{"formula": "Hf3Si (hafnium silicide)", "case": "(111) slab, film thickness ~7 Å", "xc": "DFT-HSE06", "calculated bandgap energy [eV]": 0.0}
{"formula": "zinc metatitanate", "sg": "P-1", "xc": "r2SCANh", "calculated largest eigenvalue gap in the neighborhood of the Fermi level [eV]": 4.712, "calculated electronic gap between occupied and empty levels [eV]": 4.712, "experiment": "ZnTiO3 (R-3): band gap 3.1 eV"}
{"formula": "SnGe3O8", "sg": "P2/m", "xc": "DFT-r2SCAN", "a [Å]": 4.483, "lattice parameter b [Å]": 2.958, "lattice parameter c [Å]": 9.024}
{"formula": "Pt3Cu2Al2 intermetallic", "sg": "R3m", "xc": "r2SCAN+SOC", "remark": "doubtful: it includes the strain energy of another functional's geometry", "E_form [eV atom⁻¹]": -0.3}